Calculated properties

According to MACE-MPA-0 (machine-learned potential), SnSiO₃ (Pm3̄m) (remark: without LO-TO splitting) has a highest zone-center phonon frequency of 542 cm-1.
According to DFT-PBEsol, ordered In₀.₅Ga₀.₅As₀.₅Sb₀.₅ (Pm) has a formation energy of -0.13 eV/atom.
According to DFT-PBE, In₃Cu₅O₄ (C2) (ε_biax = +2.25% in the (100) plane) has a lattice constant a of 6.099 Å, a lattice constant b of 7.564 Å, a lattice constant c of 9.425 Å, a density of 5.595 g/cm³, a mean distance to the nearest neighbour of 1.988 Å and a shortest distance from Cu to its first shell of neighbours of 1.841 Å.
At the DFT-PBEsol level, MgTe₃ (P4̄2₁m) (ε_biax = -1% in the (001) plane) shows a strain normal to the (001) plane of 0.955 %.